LaRhSi2 (Cmcm) by SOGGA => D(E) averaged from about 0.2 eV below to about 0.2 eV above E_F 0.522 states/eV per atom
(111)-oriented cubic Al2 N1 Y6 surface (Fm-3m, cubic), 21.9 Å slab by r2SCAN meta-GGA => surface energy per unit area 1.1 J/m^2
Ta2CrRu3 (R-3m) by SevenNet-l3i5 (machine-learned potential) => elastic stiffness c44 47.74 GPa, maximum phonon frequency at Γ (simulation cell) 271.6 cm⁻¹, Poisson's ratio (Voigt–Reuss–Hill average) 0.404, polycrystalline longitudinal elastic wave velocity v_l 4.637 km s⁻¹, transverse wave speed c_T in a polycrystalline solid 1.859 km s⁻¹, Debye temperature Θ_D from the average sound velocity 253.3 K
(110)-oriented orthorhombic Au1 Mg2 Y1 surface (Cmcm, orthorhombic), 12.1 Å slab by r2SCAN+SOC => vacuum work function 3.8 eV